Simulation summary

cubic Si (Fd-3m), cleavage through a sheet of Ga on Si sites in the (111) plane, gallium sheet concentration 1.95/nm², equivalent to 1 in every 4 primitive planar cells, neutral supercell, split at an interlayer distance of 2.36 Å / r²SCAN / cleavage stress σ at an opening of 0.25 Å (unrelaxed): 16.3 GPa / cleavage stress σ at an opening of 0.45 Å (unrelaxed): 20.5 GPa / cleavage stress σ at an opening of 0.6 Å (unrelaxed): 21.1 GPa / cleavage stress σ at an opening of 0.65 Å (unrelaxed): 21.1 GPa / cleavage stress σ at an opening of 0.9 Å (unrelaxed): 19.4 GPa / cleavage stress σ at an opening of 1.4 Å (unrelaxed): 13.8 GPa
cubic Co (Fm-3m), cleavage on the (100) plane, cleaved between atomic layers spaced 1.73 Å apart / PBEsol / cleavage stress σ at an opening of 1.05 Å (unrelaxed): 32.4 GPa / cleavage stress σ at an opening of 1.4 Å (unrelaxed): 23.2 GPa / cleavage stress σ at an opening of 1.9 Å (unrelaxed): 12.6 GPa / cleavage stress σ at an opening of 2.6 Å (unrelaxed): 4.63 GPa / cleavage stress σ at an opening of 3.6 Å (unrelaxed): 0.86 GPa